Computed values

Within the study of a defect (r²SCAN, against HSE06's band edges), a P_S center in cadmium gallium sulfide Cd2Ga2S5 [C2] is found to have an E_form (mid-gap Fermi level, growth conditions favoring the defect) of 1.37 eV. Within the study of a defect (r²SCAN+rVV10, against HSE06's band edges, with one trapped carrier's self-interaction removed), an Ag_Cd center in AlCdP3Si [P21] is found to have an E_form (mid-gap Fermi level, growth conditions favoring the defect) of 0.24 eV. Within the study of a defect (r²SCAN+rVV10, against HSE06's band edges, with one trapped carrier's self-interaction removed), Sb on Te's site in CdZn3Te4 [P-43m] is found to have an E_form (mid-gap Fermi level, growth conditions favoring the defect) of 0.33 eV. A H_i center in AgBHg2Se4 [I-4] was studied in the study of a defect (r²SCAN, against HSE06's band edges), where its E_form (mid-gap Fermi level, growth conditions favoring the defect) equals 0.92 eV. Within the study of a defect (r²SCAN, against HSE06's band edges), a H_i center in BrMgNa2Sb [P4/nmm] is found to have an E_form (mid-gap Fermi level, growth conditions favoring the defect) of 1.57 eV. Within the study of a defect (r²SCAN, against HSE06's band edges), a H_i center in La2Be2O5 (BEL) [C2/c] is found to have an E_form (mid-gap Fermi level, growth conditions favoring the defect) of 0.77 eV. A P_S center in As4S3 (tetraarsenic trisulfide) [Pnma] was studied in the study of a defect (r²SCAN+rVV10, against HSE06's band edges), where its E_form (mid-gap Fermi level, growth conditions favoring the defect) equals 1.24 eV. A H_i center in magnesium mercury telluride MgHg4Te5 [I-4m2] was studied in the study of a defect (r²SCAN+rVV10, against HSE06's band edges), where its E_form (mid-gap Fermi level, growth conditions favoring the defect) equals 1.26 eV.